DFT results

crystal, space group, case, method, result
Ru₄Au₅, "I4/mmm, tetragonal", -, DFT (r2SCAN), C33 312.1 GPa; C44 94.28 GPa; isotropic Poisson ratio (VRH) 0.349; longitudinal wave speed cL in a polycrystal 4.231 km s⁻¹; isotropic aggregate VS 2.036 km s⁻¹; Debye temperature from elastic constants 271.6 K
Nb₂TaMo, "Fm3̄m, cubic", constrained to the Nb₂WMo lattice, DFT-PBEsol, "near-Fermi-level density of states (DOS, window half-width ≈ 0.2 eV) 1.006 states/eV per atom; avg. Fermi velocity vF 6.285 10⁵ m/s"